Computed values

Ga1 N1, Ca–F defect pair (Ca_Ga–F_N), charge +1, atom: Ca with 3 N at 2.21 to 2.24 Å and 1 F at 2.22 Å, part of the defect; PBEsol ΔSCF on r2SCAN geometries (remark: such values missed their lab check, which had only other elements); Ca 2p core-level shift with respect to Ca_Ga in the -1 charge state 1.56 eV